Computed values

- a single Co adatom on Cu(100) with Ir in a quarter of its top layer: transition-state theory on PBEsol with r2SCAN+rVV10's prefactor (remark: not checked against measurements; the adatom is partly embedded, or the surface buckles under it; the added element's arrangement is assumed) rate per path of hopping in the easiest direction (25 °C) 100 s⁻¹, rate per path of hopping in the easiest direction (100 °C) 14000 s⁻¹, rate per path of hopping in the easiest direction (250 °C) 3.7e+06 s⁻¹, rate per path of hopping in the easiest direction (400 °C) 8.4e+07 s⁻¹
- isolated Cu adatom on Al(111) with 25% Co in the top layer: transition-state theory on PBEsol (remark: not checked against measurements; the adatom is partly embedded, or the surface buckles under it; the clean slab's structure differs between functionals; the added element's arrangement is assumed; the prefactor is assumed, and may be tenfold off) rate per path of hopping in the easiest direction (25 °C) 6.2e-15 s⁻¹, rate per path of hopping in the easiest direction (100 °C) 1.5e-09 s⁻¹, rate per path of hopping in the easiest direction (250 °C) 0.0021 s⁻¹, rate per path of hopping in the easiest direction (400 °C) 5.3 s⁻¹